Q: What does r2SCAN+rVV10 with HSE06 band edges give for TiSi2 (010) [Cmcm]/rhombohedral Fe2O3 (10-11) (remark: this method failed a lab check: a barrier's change between two metals on one substrate)?
A: The electron injection barrier is 1.15 eV and the hole injection barrier is 2.29 eV.